- NH2-terminated α-cristobalite SiO2(101) (4.9 NH2/nm²), band of the rock of NH2 bonded to Hf and Si (one mode per cell) at the reacting site after the step N-H* + Hf(NEtMe)4 → N-Hf(NEtMe)3* + HNEtMe, cell area 1.6 nm²: GGA-PBEsol (remark: such values missed their lab check in r2SCAN+rVV10; one of several forms of this termination; the product may have lower forms; less sure, as it couples to atoms that were held) harmonic wavenumber 491 cm-1